First-principles data

| compound | case | functional | remark | result |
|---|---|---|---|---|
| hfac (hexafluoroacetylacetonate) H-loss step Rh(hfac)(CO)2* → Rh(CF3C(O)CC(CF3)O)(CO)2* + H* on Rh(111) precovered with 10.2 Si per nm² | 1.57 nm² cell, hfac: hexafluoroacetylacetonate | harmonic transition-state theory on optB88-vdW//rev-vdW-DF2 | the same calculation in rev-vdW-DF2 missed its lab check on clean surfaces' barriers; the barrier may be too high, as the path starts above the reactants' lowest state; the surface itself rearranges; may be too fast, as any rise to the separated fragments isn't counted | log10 of the fraction of gas-phase collisions with the surface that lead to reaction at 300 °C 0.0 |
| reaction MoCp(CO)2(NO)* → MoCp(CO)2* + NO* on Mo(110) precovered with 4.6 NH per nm² | slab area 1.75 × 10⁻¹⁴ cm² per cell | harmonic transition-state theory on rev-vdW-DF2 | this method missed its lab check on clean surfaces' barriers; the saddle has no imaginary mode on a rigid slab; a lower path, on which other bonds change too, may exist; may be too fast, as any rise to the separated fragments isn't counted | log10 of the probability of reaction per impinging gas molecule at 300 °C, provided the layer does not block it 0.0 |
| reaction Ru(cymene)(chd)* → Ru(chd)* + cymene* on Ru(0001) precovered with 5.7 NH per nm² | 1.59 nm² cell, chd: 1,3-cyclohexadiene, cymene: p-cymene | harmonic transition-state theory on RPBE//rev-vdW-DF2 | the path may rise further; any barrier to entering the layer is left out; only an estimate, as no saddle converged; may be too fast, as any rise to the separated fragments isn't counted | log10 of the probability of reaction per impinging gas molecule at 300 °C, provided the layer does not block it -28.3 |
| NH3(ads) → NH2(ads) + H(ads) on Ir(211) at a CH2CHCH2 precoverage of 1.8 nm⁻² | slab area 1.09 × 10⁻¹⁴ cm² per cell | harmonic transition-state theory on rev-vdW-DF2 | this method missed its lab check on clean surfaces' barriers; any barrier to entering the layer is left out | log10 of the probability of reaction per impinging gas molecule at 300 °C, provided the layer does not block it -0.3 |